Crystal & Theory & Remark & Result \\
\hline
C49 ZrSi2(001)/orthorhombic SrNb6O16(010) stack & r2SCAN+rVV10 & this method failed a lab check: work of separation & work of separation per unit area 1.69 J/m2 \\
rhombohedral ZnTiO3(0001)/orthorhombic GeSe(100) stack & r2SCAN+rVV10 & - & work of separation per unit area 0.59 J/m2; shortest interatomic distance across the interface 2.58 Å; potential step due to the interface dipole 0.56 eV \\
AlB2-type YbSi2(11-21)/tetragonal Nb3Si2(110) stack & r2SCAN+rVV10 & - & work of separation per unit area 3.31 J/m2; shortest interatomic distance across the interface 2.49 Å; interfacial contact potential 0.20 eV \\
hexagonal MoTe2(0001)/trigonal SrZn2P2(0001) stack & r2SCAN+rVV10 & - & work of separation per unit area 0.38 J/m2; shortest interatomic distance across the interface 3.18 Å; potential step due to the interface dipole -0.30 eV \\